r2SCAN+rVV10 gives HfFe5 in F-43m (at 2.5 GPa) a density of states within about 0.2 eV of the Fermi energy of 0.368 states/eV per atom, a near-EF spin polarization of -30.48 % and a largest single-site spin moment (m_max) of 3.025 μ_B.
HSEsol gives Al4 Cd1 Ru3 in Pmmm a density of states within about 0.2 eV of the Fermi energy of 0.241 states/eV per atom.
HSE06 gives Al2 Co1 Pt1 in Pmc2_1 a density of states within about 0.2 eV of the Fermi energy of 0.324 states/eV per atom.
HSE06 predicts that Ta2GaB in R3m has a density of states within about 0.2 eV of the Fermi energy of 0.251 states/eV per atom and an average Fermi velocity of 5.981 10⁵ m/s.
r2SCAN+SOC predicts that O2 V1 in Pnnm (lattice fixed to that of MnO2) has a density of states within about 0.2 eV of the Fermi energy of 0.442 states/eV per atom, a largest single-site spin moment (m_max) of 1.088 μ_B and a largest magnitude of the atomic orbital moment μL of 0.021 μ_B.
PBEsol gives Al1 Ni1 Pt2 in P4/mmm a density of states within about 0.2 eV of the Fermi energy of 0.889 states/eV per atom, an average Fermi velocity of 2.915 10⁵ m/s, a Hill-averaged shear modulus GH of 100.4 GPa, a VRH Young's modulus of 263.8 GPa, an elastic tensor component C11 of 347.2 GPa and an elastic tensor component C12 of 184.1 GPa.
HSE06 gives Ti1 V4 W1 in F-43m a density of states within about 0.2 eV of the Fermi energy of 1.290 states/eV per atom.
HSE06 predicts that Ag1 Al4 in R-3m (under uniaxial strain of +2% in the [11-20] direction, other dimensions fixed) has a density of states within about 0.2 eV of the Fermi energy of 0.272 states/eV per atom, a total energy per atom referenced to zero strain of 3.782 meV per atom and a uniaxial stress (tension positive) of 3.336 GPa.
AM05 predicts that In1 Sn1 in P4/mmm has a density of states within about 0.2 eV of the Fermi energy of 0.526 states/eV per atom.
HSE06 gives C1 In1 V1 Zr1 in P-3m1 a density of states within about 0.2 eV of the Fermi energy of 0.424 states/eV per atom.
r2SCAN-L gives Al1 Cu2 Rh1 in P4/mmm a density of states within about 0.2 eV of the Fermi energy of 0.242 states/eV per atom and an average Fermi velocity of 6.440 10⁵ m/s.
r2SCAN+rVV10 predicts that Cr1 O2 Sn1 in P6_3/mmc ((11-20) biaxial strain, ε = +0.75%) has a density of states within about 0.2 eV of the Fermi energy of 0.101 states/eV per atom, a near-EF spin polarization of 4.72 %, a largest single-site spin moment (m_max) of 2.624 μ_B, a total energy per atom referenced to zero strain of 1.230 meV per atom and an average of the two in-plane principal stresses (tension taken as positive) of 2.101 GPa.
optB88-vdW gives NaCl-type GaTe a density of states within about 0.2 eV of the Fermi energy of 0.442 states/eV per atom and an average Fermi velocity of 10.42 10⁵ m/s.
r2SCAN gives Pt1 Se2 Te2 Zr1 in P3m1 (-0.75% uniaxial strain parallel to [11-20]) a density of states within about 0.2 eV of the Fermi energy of 0.163 states/eV per atom.
PBEsol predicts that ScPt5Al2 in I4/mmm (on the lattice of YPt5Al2) has a density of states within about 0.2 eV of the Fermi energy of 0.214 states/eV per atom.
r2SCAN gives Ag1 Ba1 Ge2 Mg1 in I-4m2 a density of states within about 0.2 eV of the Fermi energy of 0.256 states/eV per atom, a ħω_p (directional average) of 4.003 eV, a Drude ħω_p (ab-plane component) of 4.147 eV, an intraband plasma frequency ωp (E ∥ c) of 3.697 eV, a mean ρ0 × λ over crystal directions of 23.08 10⁻¹⁶ Ω m² and a ρ0λ within the basal plane of 22.32 10⁻¹⁶ Ω m².
PBEsol+D3(BJ) predicts that AgSnF6 in P-1 (+3% biaxial strain in the (001) plane) has a density of states within about 0.2 eV of the Fermi energy of 0.654 states/eV per atom.
PBEsol gives In1 Pd2 Sr1 in P6_3/mmc (-1% uniaxial strain parallel to [11-20]) a density of states within about 0.2 eV of the Fermi energy of 0.471 states/eV per atom, a total energy per atom referenced to zero strain of 0.462 meV per atom and a uniaxial stress (tension positive) of -0.750 GPa.
HSE06 gives Cu2 Mg1 Sc1 in Fm-3m (ε_biax = +2% in the (111) plane, all other strains zero) a density of states within about 0.2 eV of the Fermi energy of 0.588 states/eV per atom, an average Fermi velocity of 5.864 10⁵ m/s, a total energy per atom referenced to zero strain of 7.535 meV per atom and an average of the two in-plane principal stresses (tension taken as positive) of 3.380 GPa.
WC predicts that PrInSe2 in Amm2 has a density of states within about 0.2 eV of the Fermi energy of 3.683 states/eV per atom, an average Fermi velocity of 0.313 10⁵ m/s, a near-EF spin polarization of 97.93 % and a largest single-site spin moment (m_max) of 2.106 μ_B.
LDA predicts that Ti3GaC in Cmcm (-0.8% uniaxial strain along [001]) has a density of states within about 0.2 eV of the Fermi energy of 0.710 states/eV per atom.
BEEF-vdW predicts that In2 Rh1 in P4/mmm (lattice fixed to that of CoIn2) has a density of states within about 0.2 eV of the Fermi energy of 0.471 states/eV per atom and an average Fermi velocity of 7.439 10⁵ m/s.
PBEsol gives NbVTa2 in Fm-3m (on the lattice of NbVMo2) a density of states within about 0.2 eV of the Fermi energy of 1.377 states/eV per atom, an average Fermi velocity of 5.058 10⁵ m/s, a ħω_p (directional average) of 8.801 eV and a mean ρ0 × λ over crystal directions of 3.819 10⁻¹⁶ Ω m².
PBEsol gives Ga1 Pt1 Rh2 in P4/mmm a density of states within about 0.2 eV of the Fermi energy of 0.850 states/eV per atom, an average Fermi velocity of 3.886 10⁵ m/s, a Hill-averaged shear modulus GH of 87.23 GPa, a VRH Young's modulus of 234.1 GPa, an elastic tensor component C11 of 319.4 GPa and an elastic tensor component C12 of 191.3 GPa.